Computed values

Within DFT-LDA, W₂Ge (space group No. 162) is found to have an average volume per atom of 17.8 Å³ per atom.